DFT results

Compound; Symmetry; Case; Theory; Result
BaMn3; P63/mmc; -; r²SCAN; "G-modulus 14 GPa; Young's modulus 34 GPa"
rhombohedral ScInSe2; R-3m; temperature: 600, bands: hse06, doping: 19; Boltzmann transport in two models of scattering (r2SCAN's bands fitted to HSE06's, with spin-orbit coupling); dual-sign Seebeck coefficient at 600 K -34 μV K⁻¹